## Rh2Ga5 [C2/c], (11-1) surface
DFT (r2SCAN) results
surface energy per unit area: 1.10 J m⁻²

## tetragonal Fe₃AlSi₂ (102) surface [P4/mmm], spin polarisation off
DFT (r2SCAN) results
surface energy per unit area: 2.76 J m⁻²

## tetragonal Ag₂InAlTe₄ (101) surface [I4̄]
r2SCAN+rVV10 results
surface energy per unit area: 0.41 J m⁻²

## tetragonal Cd₂SnGeP₄ (110) surface [I4̄]
r2SCAN+rVV10 results
surface energy per unit area: 0.84 J m⁻²

## Si4TeS [P21/m], (100) surface
r2SCAN+rVV10 results
surface energy per unit area: 0.19 J m⁻²

## tetragonal La₄Bi₂Te (103) surface [I4̄2d]
DFT (r2SCAN) results
surface energy per unit area: 0.75 J m⁻²

## orthorhombic Na₃SF (010) surface [Pnma]
r2SCAN+rVV10 results
surface energy per unit area: 0.62 J m⁻²

## monoclinic Ba₂BiTaO₆ (201̄) surface
DFT (r2SCAN) results
surface energy per unit area: 0.71 J m⁻²